HISS gives N on O's site with added H near the interface of amorphous SiO2 on amorphous InGaZnO4 (6.3 Å into the amorphous InGaZnO4 from interface 2) (remark: one site in one model; a metastable level in HSE06; the glass itself may hold the carrier; the passivant doesn't stay bonded at the defect; includes a wider rearrangement of the stack; an unsure charge correction; the same calculation in HSE06 missed its lab check) a defect level (+5/+4) above E_V of a-InGaZnO4 of 2.57 eV.